InSb3S6 (R3m, no. 160) by PBE+D3 -> m_h* (harmonic average over directions) 0.733 mₑ
Li2PbSi (P63/mmc, no. 194) by PBEsol -> formation enthalpy 0.1 eV/atom
La2NiTiO6 (Fm-3m, no. 225) by vdW-DF-C09 -> net magnetization 0.2 μB/atom
HfMn6Ga6 (P6/mmm, no. 191), lattice fixed to that of HfMn6Sn6 by PBE -> DOS within ~0.4 eV of E_F 0.895 states/eV per atom, spin polarisation in the vicinity of the Fermi level -30.29 %, largest on-site spin moment 2.639 Bohr magnetons
W6Mo (Fmmm, no. 69), under uniaxial strain of -0.75% in the [010] direction by PET-OMat-S (machine-learned potential) -> strain energy 1.037 meV/atom, uniaxial stress (tension positive) -2.708 GPa
alpha-Cs3Sb2Cl9 (P321) by GLLB-SC -> m_h* (harmonic average over directions) 1.003 mₑ
Ca2LaNbO6 (Pmm2, no. 25) by PBEsol -> atomic volume 17 Å3/atom
TiSSe (P-3m1), on the lattice of SnSSe by LDA (remark: doubtful) -> DOS within ~0.2 eV of E_F 0.252 states/eV per atom
HfZr2Ti2N5 (R-3m, no. 166) by PET-MAD-S 1.6 (machine-learned potential) -> atomic volume 11 Å3/atom
ordered Zn0.5Cd0.5S (P4/mmm, no. 123) by PET-MAD-S 1.6 (machine-learned potential) -> lowest ω_opt(Γ) (< 0 if imaginary) -78.72 cm-1
Hf2Nb2CrN5 (I4/mmm), +2.4% biaxial strain in the (001) plane by LDA -> DOS within ~0.2 eV of E_F 0.437 states/eV per atom, spin polarisation in the vicinity of the Fermi level -0.21 %, largest on-site spin moment 2.114 Bohr magnetons
AlInMnNi (P4/mmm, no. 123), biaxially strained by +1% in the (001) plane by WC -> DOS within ~0.2 eV of E_F 0.587 states/eV per atom, spin polarisation in the vicinity of the Fermi level -0.30 %, largest on-site spin moment 2.797 Bohr magnetons